First-principles data

| formula | case | method | remark | ²⁷Al isotropic hyperfine coupling constant [MHz] | ²⁷Al dipolar hyperfine coupling b (A∥ = a_iso + 2b) [MHz] |
|---|---|---|---|---|---|
| 2H-aluminium nitride | silicon substitutional on aluminum paired with a hafnium substitutional on aluminum, charge -1, spin 1/2, about Cs symmetry, nucleus: Al with 4 N at 1.88 to 1.90 Å, 5.29 Å from the atom with the most spin, mean of 2 alike | DD-PBE0 on HSE06 geometries | the isotropic part lacks core polarization | 11.8 | 0.71 |